| compound | symmetry | case | functional | remark | result |
|---|---|---|---|---|---|
| amorphous indium gallium zinc oxide with an atomic ratio of In:Ga:Zn = 3:1:1 | - | O atom (bonded to 2 In and 1 Ga; 2.87 Å from the defect) at an O vacancy (charge 0; the missing O was bonded to 1 In and 2 Ga; nearest metals Ga at 1.6 Å, In at 1.7 Å, Ga at 2.4 Å, Zn at 2.6 Å and In at 3.4 Å) | HSE06 on r²SCAN geometries | such values missed their lab check; a learned potential made the glass | ¹⁷O quadrupolar coupling constant C_Q 4.72 MHz |
| amorphous indium gallium zinc oxide with an atomic ratio of In:Ga:Zn = 2:2:1 | - | O atom (bonded to 3 In; 2.89 Å from the defect) at interstitial H (charge -1; as H on metal; nearest metals In at 1.8 Å, Ga at 1.9 Å, Zn at 3.3 Å, In at 3.4 Å and In at 3.4 Å) | r2SCAN | not checked against measurements; a learned potential made the glass; usually not the lowest form at this charge; includes a lasting rearrangement of the glass; without the cell's charged background, about 0.2 eV higher per unit of positive charge; with the core hole its sign may differ | initial-state O 1s binding energy relative to the average for oxygen in the defect-free film -0.39 eV; change in the atom's initial-state O 1s binding energy on introducing the defect -0.12 eV |
| zinc-blende InAs | F-43m | B_i | DD-RSH-CAM | a lower state may be missing; this method missed its lab check | minimum stable charge state 0.00 e |
| polar orthorhombic (Pca21) Hf0.5Zr0.5O2 with Al on 12.5% of the cation sites, Ge on 6.25% of the cation sites and compensating vacancies on 3.12% of the O sites | - | stress-free, one quasi-random Hf13Zr13Al4Ge2O62 cell, uniform polarization reversal with the polar and spacer layers swapping roles | HSE06 on r²SCAN+rVV10 geometries | not checked against measurements; the polar phase is strongly distorted; the band's highest image may be no saddle; may be too low, as this method's own top may lie elsewhere; another path to the same state is lower | ferroelectric switching energy barrier 14.9 meV per formula unit |